Calculated properties

Calculations on TiPt3 on 3C-SiC(001) with r2SCAN with HSE06 band edges (remark: this method failed its lab check) yield a Schottky barrier height for electrons of 0.87 eV and a Schottky barrier height for holes of 1.35 eV.